compound, symmetry, functional, result
Sc3PdCu2In3, P-62m, r2SCAN, interband ε2 (3 eV) 11; interband ε2 (5 eV) 7.9
B2 MgTm, #221, r2SCAN, interband ε2 (3 eV) 12; interband ε2 (5 eV) 3.9
In3ZnMg2, #8, r2SCAN, interband ε2 (0.5 eV) 134; interband ε2 (0.75 eV) 62; interband ε2 (1 eV) 42; interband ε2 (1.25 eV) 30; interband ε2 (1.5 eV) 24; interband ε2 (2 eV) 23
InZrPt2, #194, r2SCAN, interband ε2 (3 eV) 16; interband ε2 (5 eV) 8.9
silver telluride (Ag2Te), #90, r2SCAN+rVV10, interband ε2 (0.5 eV) 3.2; interband ε2 (0.75 eV) 3.7; interband ε2 (1 eV) 3.8; interband ε2 (1.25 eV) 4.1; interband ε2 (1.5 eV) 5.4; interband ε2 (2 eV) 6.0
AuScSi, #187, r2SCAN, interband ε2 (0.5 eV) 0.91; interband ε2 (0.75 eV) 7.2; interband ε2 (1 eV) 20; interband ε2 (1.25 eV) 29; interband ε2 (1.5 eV) 41; interband ε2 (2 eV) 17
Al5PtY3, #189, r2SCAN, interband ε2 (0.5 eV) 31; interband ε2 (0.75 eV) 30; interband ε2 (1 eV) 25; interband ε2 (1.25 eV) 20; interband ε2 (1.5 eV) 22; interband ε2 (2 eV) 23
NbTaLaGe2, #119, r2SCAN, interband ε2 (0.5 eV) 25; interband ε2 (0.75 eV) 21; interband ε2 (1 eV) 16; interband ε2 (1.25 eV) 20; interband ε2 (1.5 eV) 24; interband ε2 (2 eV) 23